{"formula": "KNbO6Sc2", "sg": "#12", "xc": "DFT (LDA)", "remark": "doubtful: it includes the strain energy of another functional's geometry", "E_form [eV atom⁻¹]": -3.24}
{"formula": "CdMgSSe", "sg": "R3m", "xc": "r2SCAN+SOC", "computed lowest direct bandgap [eV]": 1.615}
{"formula": "AlGa2Mn3", "sg": "#65", "case": "+4.5% [010]/[001] shear strain", "xc": "mBEEF", "DOS within ~0.2 eV of E_F [states/eV per atom]": 0.469, "spin polarization ratio near the Fermi energy [%]": -37.57, "largest atomic spin magnetic moment [μ_B]": 2.929}
{"formula": "Fr2LuAgBr6", "sg": "Fm-3m", "case": "+0.75% uniaxial strain along [110]", "xc": "hybrid DFT (HSE06)", "computed lowest direct bandgap [eV]": 4.603}
{"formula": "Au3Zn2", "sg": "C2/m", "xc": "SG4", "volume per atom [Å^3/atom]": 15.6}
{"formula": "CdSeTe2Zn2", "sg": "#3", "case": "[010] axis strained by +2.4%, remaining dimensions unchanged", "xc": "Stillinger-Weber (force field)", "remark": "doubtful: it relaxed to a cell whose proportions differ from the given one's by over 8%", "lowest zone-center optical phonon frequency (negative if imaginary) [1/cm]": 14.01}
{"formula": "F2N2O6Ti", "sg": "#147", "xc": "HISS", "computed lowest direct bandgap [eV]": 5.237}
{"formula": "BeCdSeTe", "sg": "#25", "case": "+0.5% (100) biaxial strain", "xc": "hybrid DFT (HSE06)", "volume per atom [Å^3/atom]": 25.5}
{"formula": "AgBr3", "sg": "#166", "xc": "BEEF-vdW", "lowest zone-center optical phonon frequency (negative if imaginary) [1/cm]": 43.55}
{"formula": "KRbBr2F2", "sg": "I4mm", "xc": "DFT-PBEsol", "volume per atom [Å^3/atom]": 24.9}
{"formula": "Au2InY3", "sg": "#123", "xc": "DFT-PBEsol", "volume per atom [Å^3/atom]": 23.5}
{"formula": "PbTa2", "sg": "#139", "case": "(110) biaxial strain, ε_∥ = -3.6%, ε_⊥ = 0", "xc": "MACE-MPA-0 (machine-learned potential)", "lowest zone-center optical phonon frequency (negative if imaginary) [1/cm]": 134.6}
{"formula": "Br6Li2SbTl", "sg": "#148", "xc": "DFT (r2SCAN)", "remark": "doubtful", "electron band mass [m_0]": 0.65}
{"formula": "Ca2O3Zn", "sg": "#71", "xc": "hybrid DFT (HSE06)", "lattice parameter a [angstrom]": 3.260, "lattice parameter b [angstrom]": 4.713, "c lattice constant [angstrom]": 9.744, "theoretical density [g/cm^3]": 4.293, "mean nearest-neighbor separation [angstrom]": 2.248}
{"formula": "AgZn3InS5", "sg": "P1", "xc": "hybrid DFT (HSE06)", "computed bandgap energy [eV]": 2.46}
{"formula": "Cr2MnZr", "sg": "#216", "xc": "hybrid DFT (HSE06)", "remark": "without LO-TO splitting", "ω_max(Γ) [1/cm]": 275}
{"formula": "AgCu7", "sg": "#225", "xc": "r2SCAN-L", "DOS within ~0.2 eV of E_F [states/eV per atom]": 0.312}
{"formula": "CHf3N3Ti", "sg": "#25", "case": "keeping the Hf3ZrCN3 lattice", "xc": "hybrid DFT (HSE06)", "computed bandgap energy [eV]": 0.00}
{"formula": "CTaZr", "sg": "#11", "xc": "SevenNet-0 (machine-learned potential)", "lowest zone-center optical phonon frequency (negative if imaginary) [1/cm]": 116.3}
{"formula": "Ba2RuRhGe2", "sg": "P-4m2", "xc": "DFT-PBEsol", "theoretical density [g/cm^3]": 6.774, "mean nearest-neighbor separation [angstrom]": 2.749, "lattice parameter a [angstrom]": 4.291, "c lattice constant [angstrom]": 8.305, "mean bond length between the Ba site and its 8 nearest neighbours [angstrom]": 3.322}
{"formula": "Cu2SSe3SnZn", "sg": "#8", "xc": "DFT-PBEsol", "remark": "without LO-TO splitting", "ω_max(Γ) [1/cm]": 305}
{"formula": "Ta2CuAgAl2", "sg": "C2/m", "xc": "MACE-MPA-0 (machine-learned potential)", "volume per atom [Å^3/atom]": 15.4}
{"formula": "Fe3PdPt2", "sg": "#123", "xc": "DFT-PBEsol", "volume per atom [Å^3/atom]": 13.4}
{"formula": "KNbTe2", "sg": "#187", "xc": "PET-OMat-S (machine-learned potential)", "bulk modulus B [GPa]": 45}